Computed values

r²SCAN predicts that vacancy-assisted palladium migration in TiN (#225) (N-site species + V_N pair, chemical-potential range cut off by elemental precipitation or spontaneous vacancies, stability against other compounds not imposed) (remark: this method missed its lab check; diffusion in real samples may be far faster) has a Ti-rich activation energy for diffusion via equilibrium vacancies of 3.56 eV and a N-rich activation energy for diffusion via equilibrium vacancies of 5.78 eV.
PBE0-D3(BJ)//ωB97X-D3(BJ) gives the gas-phase dissociative ionization e⁻ + PtF2 → PtF + F⁺ + 2 e⁻ (remark: not checked against measurements) a minimum energy thermochemically required for the reaction at 0 K of 21.94 eV.